First-principles data

Compound, System, Theory, Remark, "log10 k_−1 (k_−1 in s⁻¹, reverse step, ZPE-corrected) at 125 °C", "log10 k_−1 (k_−1 in s⁻¹, reverse step, ZPE-corrected) at 400 °C"
near-interface O vacancy in Al₂O₃/GaN(0001), "2.9 Å into the amorphous Al2O3 from interface 2, the N face, (000-1), of GaN against Al2O3, total charge +1, reaction: H in the O vacancy → the vacancy + H on a nearby anion", r2SCAN + transition-state theory with a kT/h prefactor, one path at one site in one model; the products have a lower arrangement; not checked against measurements, 10.2, 11.6
a Si dangling bond (backed by two Si and one O) near the interface of Al-doped HfO2/SiO2 on Si(001), "0.4 Å into the Si from interface 4, the lower (001) face of Si against SiO2, total charge 0, reaction: Si• + H2 → Si-H + H", RPBE + transition-state theory with a kT/h prefactor, "one path at one site in one model; the released atom ends up bonded, not free; an end point may not be fully relaxed; more than one step, with one saddle converged; the same calculation in HSE06 missed its lab check", 3.6, 7.7
ordinary near-interface As–As bond in Al₂O₃/In₀.₅Ga₀.₅As(001) (As-terminated substrate), "1.2 Å into the In0.5Ga0.5As from interface 1, the upper As-terminated (001) face of In0.5Ga0.5As against Al2O3, total charge 0, reaction: among the atoms of As-As + NH3, a step that breaks As-Al, O-Al and N-H and forms As-H", HISS + transition-state theory with a kT/h prefactor, one path at one site in one model; a more direct path may be much lower; the products have a lower arrangement; not checked against measurements, -0.1, 5.5
an O vacancy near the interface of SiO2 on the polar faces of 4H-SiC, "3.1 Å into the amorphous SiO2 from interface 1, the Si face, (0001), of 4H-SiC against SiO2, total charge 0, reaction: Si-Si + NH3 → Si-NH2 + H-Si", RPBE + transition-state theory with a kT/h prefactor, one path at one site in one model; the bonds that change differ from those named; an end point may not be fully relaxed; the products have a lower arrangement; not checked against measurements, -12.8, -2.0
an In dangling bond (backed by two As and one O) near the interface of HfO2 on In-terminated InAs(001), "0.3 Å into the InAs from interface 1, the upper cation-terminated (001) face of InAs against HfO2, total charge 0, reaction: In• + NH3 → In-NH2 + H", r2SCAN+rVV10 + transition-state theory with a kT/h prefactor, "one path at one site in one model; the released atom ends up bonded, not free; not checked against measurements", 2.5, 7.0
a Ge dangling bond (backed by three Ge) near the interface of GeO2 on Ge(111), "1.0 Å into the Ge from interface 1, total charge 0, reaction: Ge• + H2 → Ge-H + H", LC-ωPBE + transition-state theory with a kT/h prefactor, "one path at one site in one model; the released atom ends up bonded, not free; may include a change elsewhere in the stack; not checked against measurements", -6.2, 1.8
V_O near the SiO₂/GaN interface on the polar faces of GaN, "6.1 Å into the amorphous SiO2 from interface 1, the Ga face, (0001), of GaN against SiO2, total charge +1, reaction: Si-H-Si → Si-Si + H on a nearby anion", HISS + transition-state theory with a kT/h prefactor, "one path at one site in one model; more than one step, with one saddle converged; the products have a lower arrangement; not checked against measurements", 5.0, 8.5
"Si dangling bond backed by two Si and one Ge near the SiO₂/Si₀.₇₅Ge₀.₂₅(110) interface, with the Si₀.₇₅Ge₀.₂₅ strained to Si", "0.8 Å into the Si0.75Ge0.25 from interface 2, total charge 0, reaction: Si• + H2O → Si-OH + H", r2SCAN+rVV10 + transition-state theory with a kT/h prefactor, "one path at one site in one model; the bonds that change differ from those named; the released atom ends up bonded, not free; not checked against measurements", 8.2, 10.4